Calculated properties

crystal	symmetry	system	theory	remark	result	lab value
Ti₆SeS₅	P6̄m2, no. 187	neutral nitrogen in an interstitial position (Nᵢ), 36-atom host supercell, chemical potentials taken from the elemental phases	PBE	doubtful: it includes the strain energy of another functional's geometry	defect formation enthalpy ΔHf 1.40 eV	-
(100)-oriented LaSi₂NbO₈ surface	I4̄m2, no. 119	3.4-Å-thick slab	HSE06@PBE	-	EA 4.44 eV	-
Cu₂SnBi	P6̄m2, no. 187	neutral bismuth antisite on the copper site (BiCu), 32-atom host supercell, chemical potentials taken from the elemental phases	PET-MAD-S 1.6 (machine-learned potential)	-	defect formation enthalpy ΔHf 1.63 eV	-
FeSi-type CrSi	-	-	PBE	doubtful: it includes the strain energy of another functional's geometry	E_form -0.24 eV atom⁻¹	formation enthalpy = -15 kcal/mol (298 K)
geikielite (MgTiO₃)	-	-	PBEsol	-	calculated VBM–CBM gap 3.56 eV	band gap = 3.7 eV (298 K)
(101̄0)-oriented 2H-GaCuO₂ surface	-	5.2-Å-thick slab	r2SCAN+D3(BJ)-ATM	-	EA 3.99 eV	-
ordered Al₀.₇₅Ga₀.₂₅Te₀.₅Se₀.₂₅S₀.₂₅	-	nanosheet	PBEsol	-	mean nearest-neighbor separation 2.495 Å; distance between the outermost atomic planes 5.046 Å; lattice parameter a 3.851 Å; cell length b 6.672 Å; Al–neighbour distance averaged over the 4 closest atoms 2.551 Å; Ga–neighbour distance averaged over the 4 closest atoms 2.488 Å	-
(110)-oriented Co₂CrSi Heusler alloy surface	-	8.0-Å-thick slab	r²SCAN	-	DOS within ~0.2 eV of EF 0.715 states/eV per atom; near-EF spin polarization 57.37 %; maximum local spin moment 2.822 μ_B	-
(110)-oriented zircon-type ThSiO₄ surface	-	7.6-Å-thick slab	HSE06	-	ionization potential 8.05 eV	-
Pd₅PtGe₃	Amm2, no. 38	-	PBEsol	-	lattice parameter a 3.487 Å; cell length b 11.51 Å; c 6.662 Å; volumetric mass density 11.74 g/cm³; mean nearest-neighbor separation 2.516 Å; separation of the closest pair of atoms 2.462 Å	-
1T-TiS2	P-3m1	Sb substituting for S, under +1.5% of biaxial strain in the (0001) plane, 1 in 18	vdW-DF2	-	DOS within ~0.4 eV of EF 0.378 states/eV per atom	-
BN	P-6m2	sheet, 4 layers	PW91	-	orientationally averaged effective hole mass (harmonic average) 0.939 m_0	-
FeB-type TiSi	Pnma	-	RPBE	-	DOS within ~0.2 eV of EF 0.294 states/eV per atom	-
HfGeO₄	C2/c, no. 15	neutral germanium vacancy (VGe), supercell size: 24 atoms	r²SCAN	-	mean outward displacement of first-shell atoms from the defect site 0.121 Å; maximum displacement of a host atom from its unrelaxed position 0.130 Å	-
Ti₃VO₈	Cm, no. 8	-	r²SCAN	-	maximum local spin moment 0.738 μ_B	-
(110)-oriented Li₂SiO₃ surface	Cmc2₁, no. 36	9.2-Å-thick slab	r2SCAN+D4	-	EA 2.08 eV	-
PtCu₃Al₆	P3m1, no. 156	neutral copper vacancy (VCu) (site 2 of 3), supercell size: 30 atoms	PBEsol	-	DOS within ~0.4 eV of EF 0.254 states/eV per atom	-
ordered Al₀.₅Ga₀.₅Sb	P4̄m2, no. 115	-	PET-MAD-S 1.6+D3(BJ) (machine-learned potential)	-	V/N 28.8 Å³ per atom	-
(010)-oriented Sn₂Sb₂Se₅ surface	Cm, no. 8	8.9-Å-thick slab	LDA	-	EA 4.75 eV	-
Sc2Zn2InGaO8	Cm	-	PBEsol	-	E_form -2.23 eV atom⁻¹	-
ZrSn3Te8	R-3m	-	WC	-	DOS within ~0.4 eV of EF 0.618 states/eV per atom	-
(100)-oriented NbWMoSi₆ surface	Fmm2, no. 42	4.6-Å-thick slab	PBEsol	-	mean nearest-neighbor separation 2.515 Å; film thickness (nucleus to nucleus) 2.677 Å; separation of the closest pair of atoms 2.475 Å	-
ordered W₀.₅Mo₀.₅S₁.₅Se₀.₅	P3m1, no. 156	neutral sulfur vacancy (VS) (site 1 of 3), supercell size: 24 atoms	PBE+D3(BJ)	-	mean outward displacement of first-shell atoms from the defect site -0.050 Å; maximum displacement of a host atom from its unrelaxed position 0.060 Å	-
BaSrPrSbO6	F-43m	-	PBEsol	-	V/N 15.4 Å³ per atom	-